At the DFT-PBEsol level, Sc diffusion along the (10-12)[1-210] symmetric tilt grain boundary in hcp Ru (remark: the same calculation in r2SCAN missed its lab check) shows a segregation energy from its most stable site in bulk Ru (negative if bound) of -0.88 eV.